DFT results

Formula, Symmetry, Functional, E_form [eV per atom]
Sm₅Ni₃C, Cmcm, r2SCAN, -0.26
Ti₃S₄F, P1, r²SCAN+rVV10, -1.95
La₃RuGe₂, Pnma, r2SCAN, -0.78
Ca₂Mn₂As₂PH, Cmcm, r2SCAN, -0.87
Al(N3)3, R-3m, r2SCAN, 0.32
KNaTiF6, P21/c, r2SCAN, -3.49
ZrAs2Se5, P-1, r²SCAN+rVV10, -0.66
Ba2ScOsO6, Fm-3m, r2SCAN, -2.79
Sn₂SiO₆, P2₁, r²SCAN+rVV10, -2.27
InGaS, P-3m1, r²SCAN+rVV10, -0.51
BiTi2O6, P21212, r²SCAN+rVV10, -2.61
Lu4FeSbO10, Pm, r²SCAN+U, -3.12